We ran r²SCAN+rVV10 on NaH2BCO5 (P-1) and found that its net magnetic moment is 0.00 μB/atom. When Ni$_{12}$Yb$_2$P$_7$ (P$\bar{6}$) is calculated with r²SCAN, the net magnetic moment is 0.00 μB/atom. When Ag$_2$CsSb$_2$ (I4/mmm) is calculated with r²SCAN+rVV10, the net magnetic moment is 0.00 μB/atom. We ran r²SCAN+rVV10 on Ga$_2$PtMn$_2$ (Cmmm) and found that its net magnetic moment is 0.00 μB/atom. We ran r²SCAN on thallium hexafluoroaluminate (Fm$\bar{3}$m) and found that its net magnetic moment is 0.00 μB/atom. When CrGeO3(OH) (Pm) is calculated with r²SCAN, the net magnetic moment is 0.00 μB/atom. We ran r²SCAN on RuMn$_6$Ge (Fm$\bar{3}$m) (remark: the magnetic order is undecided) and found that its net magnetic moment is 0.81 μB/atom. When Pt$_3$La$_2$KAs$_3$ (P3m1) is calculated with r²SCAN, the net magnetic moment is 0.00 μB/atom.